Simulation summary

MoGeAs (No. 12) was studied in DFT (r2SCAN), where its C11 equals 352 GPa, its C12 equals 77.9 GPa, its C13 equals 73.3 GPa, its C22 equals 233 GPa, its C23 equals 103 GPa and its C33 equals 273 GPa.